RPBE run on BaBi2 in P21/m, compare: mixture finished: band gap in RPBE = 0.00 eV
RPBE run on MoIn4 in Im-3m, compare: elements finished: band gap in RPBE = 0.00 eV